At the HISS level, oxygen vacancy near the interface of (0001)-oriented GaN with Al2O3 (interface 1, GaN (0001) (Ga face)/amorphous Al2O3, d = 2.7 Å into the Al2O3, site bonded to 3 Al atoms) (remark: one site in one model; includes a wider rearrangement of the stack; a nearby site is lower; a lower state of another sort isn't counted; the carrier is trapped on other atoms nearby; not converged with the cell's size; a lower structure may be missing; the same calculation in HSE06 missed its lab check) shows an effective correlation energy U (charge +1) of -1.28 eV.

At the r²SCAN level, an added indium atom in amorphous SiO2 with OH/Si = 1/6 (in charge state +1, mean value across supercells) (remark: the glass is a bond-switching model) shows a Bader charge of In (at the start of migration) of 0.91 e, a net spin moment (at the start of migration) of 0 μB, a distance from In to its nearest atom (at the start of migration) of 2.57 Å and a strain energy of the glass (at the start of migration) of 0.39 eV.

At the HSE06 ΔSCF level, a Si atom (bonded to 1 O at 1.60 Å and 3 N at 1.69 to 1.89 Å; 0.0 Å from the defect's centre; 1.4 Å into the amorphous Si4O5N2 from the interface) at a Si dangling bond (backed by two N and one O) (charge +1; 1.4 Å into the amorphous Si4O5N2 from the interface) in a stack of Si(001)–Si4O5N2 interface (remark: atoms' shifts narrowly missed their lab check; one small model of the interface; the frozen core made Si's shifts 12% too large in test molecules) shows a core-level Si 2p binding-energy shift (relative to the same atom without the defect) of 1.47 eV.

According to r²SCAN, interstitial H in rutile SnO2 [P42/mnm] has a distance from the H atom to its nearest neighbour, O (charge +1) of 1.00 Å.

At the optB88-vdW//rev-vdW-DF2 level, MoO2Cl(ads) → MoO2(ads) + Cl(ads) on the Mo(111) surface (remark: this method puts whole depositions too far uphill) shows a reaction energy (each species adsorbed separately) of -0.07 eV.

According to r2SCAN+rVV10, SiMe3(NHSiMe3) adsorbed on amorphous SiO2 with 2.1 OSiMe3 and 2.1 OH per nm² (molecular adsorption, coverage 0.69 nm⁻²) (remark: one small patch, and a learned potential made the glass; the surface is metastable, as it has a lower form) has a shortest hydrogen bond (N-H···O, from the adsorbate's H to the acceptor) of 2.03 Å.

According to r²SCAN, La2Ni2In [Pbam] (crystal structure from r2SCAN, cell edges c, a, b in order of increasing length) has a product ρλ of resistivity and mean free path (constant mean free path, along a) of 32.3 ×10⁻¹⁶ Ω m², a product ρλ of resistivity and mean free path (constant mean free path, along b) of 24.1 ×10⁻¹⁶ Ω m², a product ρλ of resistivity and mean free path (constant mean free path, along c) of 14.9 ×10⁻¹⁶ Ω m² and a product ρλ of resistivity and mean free path (constant mean free path, from the conductivity's mean over directions) of 21.5 ×10⁻¹⁶ Ω m².

According to ωB97M-V//ωB97X-D3(BJ), the gas-phase dissociative electron attachment e⁻ + TiCp(NH2)2 → TiCp(NH2) + NH2⁻ (remark: not checked against measurements) has a thermochemical threshold energy at 0 K of 3.19 eV.

At the ωB97M-V//ωB97X-D3(BJ) level, dissociative ionization of gas-phase IrOCl by electron impact to give IrCl⁺ + O + 2e⁻ (remark: not checked against measurements; unsure, as CCSD(T) disagrees) shows a thermochemical threshold energy at 0 K of 13.95 eV.

At the HSE06 on r2SCAN geometries level, an O atom (bonded to 2 Ga and 1 Zn; to 2 Ga and 2 Zn without the defect; 2.79 Å from the defect) at an O vacancy (charge +2; the missing O was bonded to 2 In, 1 Ga and 1 Zn; nearest metals In at 2.4 Å, In at 2.5 Å, Zn at 2.5 Å, Ga at 2.9 Å and Ga at 3.4 Å) in amorphous phase of InGaZnO4 (3 K/ps quench) (remark: such values missed their lab check; a learned potential made the glass) shows a quadrupole coupling C_Q of ¹⁷O of 6.16 MHz.

According to HSE06-D3(BJ)//r2SCAN+rVV10, the reaction O-H* + Ru(C6H6)(chd) → O-Ru(C6H6)(chd·H)* (Ru(C6H6)(chd) = (benzene)(1,3-cyclohexadiene)ruthenium) on a-TiO2 with an OH site density of 4.1 sites/nm² (A = 1.46 nm² per cell) (remark: not checked against measurements; one patch of a glass that a learned potential made) has a reaction energy (from the separated reactants to the adsorbed products) of -1.54 eV.

At the HSE level, interstitial H near the interface of amorphous SiO2 on amorphous InGaZnO4 (model 2) (0.4 Å into the amorphous SiO2 from interface 2, bonded to 1 O at charge +1, bonded to 1 Zn at charge -1) (remark: one site in one model; its depth differs with its charge) shows a net spin moment (charge state +1) of 0.00 μB, a length of the H atom's shortest bond, to O (charge state +1) of 0.965 Å and an intrinsic atomic orbital (IAO) charge of the H atom (charge state +1) of 0.44 e.